Cs2KTaTe4 (I-42m, no. 121)
functional: r2SCAN+rVV10
number of 5p electrons per cesium atom in filled states: 6.0
centre of gravity of the occupied Cs 5p states with respect to the top of the valence band: -8.26 eV
number of 3p electrons per potassium atom in filled states: 6.0
centre of gravity of the occupied K 3p states with respect to the top of the valence band: -13.72 eV
number of 5d electrons per tantalum atom in filled states: 3.7
centre of gravity of the occupied Ta 5d states with respect to the top of the valence band: -1.73 eV

MgGa2Ge2 (P-3m1, no. 164)
functional: DFT-r2SCAN
number of 4s electrons per gallium atom in filled states: 1.1
gallium 4s band centre (filled states only, Fermi level at zero): -6.91 eV
number of 4p electrons per gallium atom in filled states: 1.9
gallium 4p band centre (filled states only, Fermi level at zero): -4.99 eV
number of 4s electrons per germanium atom in filled states: 1.4
germanium 4s band centre (filled states only, Fermi level at zero): -8.70 eV

SmSbO4 (P2_1/c, no. 14)
functional: DFT-r2SCAN
number of 5d electrons per samarium atom in filled states: 1.1
centre of gravity of the occupied Sm 5d states with respect to the top of the valence band: -2.21 eV
number of 5s electrons per antimony atom in filled states: 0.7
centre of gravity of the occupied Sb 5s states with respect to the top of the valence band: -7.75 eV
number of 5p electrons per antimony atom in filled states: 1.1
centre of gravity of the occupied Sb 5p states with respect to the top of the valence band: -4.29 eV

K2Ti(IO3)6 (R-3, no. 148)
functional: DFT-r2SCAN
number of 3p electrons per potassium atom in filled states: 6.0
centre of gravity of the occupied K 3p states with respect to the top of the valence band: -10.90 eV
number of 3d electrons per titanium atom in filled states: 1.9
centre of gravity of the occupied Ti 3d states with respect to the top of the valence band: -3.51 eV
number of 5p electrons per iodine atom in filled states: 2.2
centre of gravity of the occupied I 5p states with respect to the top of the valence band: -5.05 eV

CrGeIrO6 (P4_2nm, no. 102)
functional: r2SCAN+U
number of 3d electrons per chromium atom in filled states: 4.0
centre of gravity of the occupied Cr 3d states with respect to the top of the valence band: -2.66 eV
number of 4s electrons per germanium atom in filled states: 0.6
centre of gravity of the occupied Ge 4s states with respect to the top of the valence band: -8.61 eV
number of 4p electrons per germanium atom in filled states: 0.9
centre of gravity of the occupied Ge 4p states with respect to the top of the valence band: -6.02 eV

Sc6RuSb2 (P-62m)
functional: DFT-r2SCAN
number of 3d electrons per scandium atom in filled states: 1.8
scandium 3d band centre (filled states only, Fermi level at zero): -1.73 eV
number of 4d electrons per ruthenium atom in filled states: 7.5
ruthenium 4d band centre (filled states only, Fermi level at zero): -2.45 eV
number of 5s electrons per antimony atom in filled states: 1.6
antimony 5s band centre (filled states only, Fermi level at zero): -10.08 eV

CsBiMgF6 (Imma, no. 74)
functional: DFT-r2SCAN
number of 2p electrons per fluorine atom in filled states: 5.7
centre of gravity of the occupied F 2p states with respect to the top of the valence band: -2.58 eV

ScZr3Mo8 (R3m, no. 160)
functional: DFT-r2SCAN
number of 3d electrons per scandium atom in filled states: 1.7
scandium 3d band centre (filled states only, Fermi level at zero): -1.30 eV
number of 4d electrons per zirconium atom in filled states: 2.9
zirconium 4d band centre (filled states only, Fermi level at zero): -1.58 eV
number of 4d electrons per molybdenum atom in filled states: 5.3
molybdenum 4d band centre (filled states only, Fermi level at zero): -2.15 eV

CuAg2Zn4 (C2/m, no. 12)
functional: DFT-r2SCAN
number of 3d electrons per copper atom in filled states: 9.8
copper 3d band centre (filled states only, Fermi level at zero): -3.19 eV
number of 4d electrons per silver atom in filled states: 9.9
silver 4d band centre (filled states only, Fermi level at zero): -5.26 eV
number of 3d electrons per zinc atom in filled states: 10
zinc 3d band centre (filled states only, Fermi level at zero): -7.79 eV

SrRu2AsP (I4mm)
functional: DFT-r2SCAN
number of 3p electrons per phosphorus atom in filled states: 3.6
phosphorus 3p band centre (filled states only, Fermi level at zero): -4.55 eV

Tm5Ir2 (C2/c, no. 15)
functional: DFT-r2SCAN
number of 5d electrons per thulium atom in filled states: 2.0
thulium 5d band centre (filled states only, Fermi level at zero): -2.19 eV
number of 5d electrons per iridium atom in filled states: 8.1
iridium 5d band centre (filled states only, Fermi level at zero): -3.02 eV

Ti2NiRhSb2 (R3m)
functional: DFT-r2SCAN
number of 3d electrons per titanium atom in filled states: 2.9
titanium 3d band centre (filled states only, Fermi level at zero): -2.68 eV
number of 3d electrons per nickel atom in filled states: 8.9
nickel 3d band centre (filled states only, Fermi level at zero): -3.25 eV
number of 4d electrons per rhodium atom in filled states: 8.4
rhodium 4d band centre (filled states only, Fermi level at zero): -3.87 eV

LaYCo2Si2 (P4mm, no. 99)
functional: DFT-r2SCAN
number of 3d electrons per cobalt atom in filled states: 7.9
cobalt 3d band centre (filled states only, Fermi level at zero): -2.13 eV
number of 3p electrons per silicon atom in filled states: 3.0
silicon 3p band centre (filled states only, Fermi level at zero): -3.13 eV

UIClF (R3m, no. 160)
functional: r2SCAN+rVV10
number of 6d electrons per uranium atom in filled states: 1.2
centre of gravity of the occupied U 6d states with respect to the top of the valence band: -5.28 eV
number of 5f electrons per uranium atom in filled states: 3.2
centre of gravity of the occupied U 5f states with respect to the top of the valence band: -0.12 eV
number of 5p electrons per iodine atom in filled states: 5.2
centre of gravity of the occupied I 5p states with respect to the top of the valence band: -3.23 eV

Na3YI6 (C2, no. 5)
functional: r2SCAN+rVV10
number of 4d electrons per yttrium atom in filled states: 1.7
number of 5p electrons per iodine atom in filled states: 5.5
centre of gravity of the occupied I 5p states with respect to the top of the valence band: -1.14 eV

Ir2(SO4)3 (R-3, no. 148)
functional: DFT-r2SCAN
number of 5d electrons per iridium atom in filled states: 7.1
centre of gravity of the occupied Ir 5d states with respect to the top of the valence band: -2.08 eV
number of 3p electrons per sulfur atom in filled states: 1.2
centre of gravity of the occupied S 3p states with respect to the top of the valence band: -8.28 eV
number of 2p electrons per oxygen atom in filled states: 4.8
centre of gravity of the occupied O 2p states with respect to the top of the valence band: -5.12 eV

BiPoO4 (Cc, no. 9)
functional: DFT-r2SCAN
number of 2p electrons per oxygen atom in filled states: 5.0
centre of gravity of the occupied O 2p states with respect to the top of the valence band: -2.37 eV

Ca3La2Mg4 (P-3m1, no. 164)
functional: DFT-r2SCAN
number of 5d electrons per lanthanum atom in filled states: 3.1
lanthanum 5d band centre (filled states only, Fermi level at zero): -1.00 eV
number of 4f electrons per lanthanum atom in filled states: 0.1
lanthanum 4f band centre (filled states only, Fermi level at zero): -0.48 eV

Ba6Au2Zn (Fmmm, no. 69)
functional: r2SCAN+rVV10
number of 5p electrons per barium atom in filled states: 6.0
barium 5p band centre (filled states only, Fermi level at zero): -14.38 eV
number of 5d electrons per gold atom in filled states: 9.8
gold 5d band centre (filled states only, Fermi level at zero): -4.54 eV
number of 3d electrons per zinc atom in filled states: 10
zinc 3d band centre (filled states only, Fermi level at zero): -7.22 eV

ZrIn2 (I4_1/amd, no. 141)
functional: DFT-r2SCAN
number of 4d electrons per zirconium atom in filled states: 3.2
zirconium 4d band centre (filled states only, Fermi level at zero): -1.97 eV
number of 5s electrons per indium atom in filled states: 1.0
indium 5s band centre (filled states only, Fermi level at zero): -6.11 eV
number of 5p electrons per indium atom in filled states: 2.1
indium 5p band centre (filled states only, Fermi level at zero): -3.42 eV

NbV2Ru (Fm-3m, no. 225)
functional: DFT-r2SCAN
number of 4d electrons per niobium atom in filled states: 4.5
niobium 4d band centre (filled states only, Fermi level at zero): -2.12 eV
number of 3d electrons per vanadium atom in filled states: 3.8
vanadium 3d band centre (filled states only, Fermi level at zero): -1.84 eV
number of 4d electrons per ruthenium atom in filled states: 7.2
ruthenium 4d band centre (filled states only, Fermi level at zero): -3.08 eV

ZnPbP14 (Pnma, no. 62)
functional: DFT-r2SCAN
number of 3d electrons per zinc atom in filled states: 10
centre of gravity of the occupied Zn 3d states with respect to the top of the valence band: -6.93 eV
number of 6s electrons per lead atom in filled states: 1.9
centre of gravity of the occupied Pb 6s states with respect to the top of the valence band: -7.33 eV
number of 6p electrons per lead atom in filled states: 1.8
centre of gravity of the occupied Pb 6p states with respect to the top of the valence band: -2.98 eV

In2NpO6 (P42/mnm)
functional: r2SCAN+U
number of 5f electrons per neptunium atom in filled states: 3.5
centre of gravity of the occupied Np 5f states with respect to the top of the valence band: -1.38 eV
number of 2p electrons per oxygen atom in filled states: 4.7
centre of gravity of the occupied O 2p states with respect to the top of the valence band: -2.02 eV

BaMg2As2 (I4/mmm, no. 139)
functional: r2SCAN+rVV10
number of 5p electrons per barium atom in filled states: 6.0
centre of gravity of the occupied Ba 5p states with respect to the top of the valence band: -13.73 eV
number of 4s electrons per arsenic atom in filled states: 1.8
centre of gravity of the occupied As 4s states with respect to the top of the valence band: -10.11 eV
number of 4p electrons per arsenic atom in filled states: 4.9
centre of gravity of the occupied As 4p states with respect to the top of the valence band: -1.99 eV